Calculated properties

InCuHfSe₃ (space group Cmcm)
functional: HSE06
theoretical widest gap in the density of states around E_F: 1.138 eV
theoretical E_gap (HOMO-LUMO): 1.138 eV

In₇P₂As₂Sb₃ (space group I-4m2), Sb-site Bi (BiSb) (site 1 of 2), 1/6 substitution
functional: HSE06
theoretical E_gap (HOMO-LUMO): 0.154 eV

InCu₃O₂ (space group Ibam)
functional: SevenNet-l3i5 (machine-learned potential)
remark: doubtful: it relaxed to a cell whose proportions differ from the given one's by over 8%
formation enthalpy: -0.5 eV/atom

LiBaBi (space group P6₃/mmc), (11-20) facet, 12.4-Å-thick slab
functional: HSE06
theoretical E_g (direct): 0.758 eV

Fr₂Na₃I₅ (space group C2/m)
functional: HSE06
theoretical E_g (direct): 4.404 eV
orientationally averaged effective hole mass (harmonic average): 0.984 mₑ

Lu2ScAlO6 (space group R3), Hf substituting for Sc, 1 in 4
functional: r2SCAN
total spin magnetic moment of the cell: 1 Bohr magnetons
maximum local spin moment: 0.106 Bohr magnetons

W₂Se₃Te (space group P-6m2), neutral Se interstitial (Seᵢ), 48-atom supercell, referenced to the pure elements
functional: rVV10
remark: doubtful: the cell, or its vacuum, may be too small for this result
defect formation enthalpy ΔH_f: 1.7 eV

Mo₆Ag (space group Fmmm), (0 0 1) facet, 15.8-Å-thick slab
functional: PBEsol
mean density of states in a window of roughly ±0.2 eV centred on E_F: 0.736 states/eV per atom

CaTaIr (space group P4/nmm), (1 0 0) facet, 11.1-Å-thick slab
functional: PBEsol
surface energy σ: 1.7 J m⁻²

orthorhombic calcium metagermanate perovskite, O-site Se (SeO) (4-fold site), 1/24 substitution
functional: HSE06
theoretical widest gap in the density of states around E_F: 2.529 eV
theoretical E_gap (HOMO-LUMO): 2.529 eV

magnesium boron nitride (space group P6₃/mmc)
functional: B3LYP
theoretical widest gap in the density of states around E_F: 3.117 eV
theoretical E_gap (HOMO-LUMO): 3.117 eV

In₆P₂As₃Sb (space group P3m1), P-site N (NP) (site 1 of 2), 1/6 substitution
functional: LDA
remark: doubtful: it includes the strain energy of another functional's geometry
substitutional energy: 1.1 eV

ZrSe₅ (space group Cmcm)
functional: optB88-vdW
theoretical E_g: 0.0 eV

Y₉Zn₂Ga (space group Cmmm)
functional: SG4
mean atomic volume: 27 Å³/atom

BaPd₂Ga (space group Pmmn), (1 0 0) facet, 8.7-Å-thick slab
functional: r2SCAN
workfunction: 3.0 eV

kesterite CZTSe (space group I-4), Sn-site Te (TeSn), 1/4 substitution
functional: N12
theoretical E_gap (HOMO-LUMO): 0.140 eV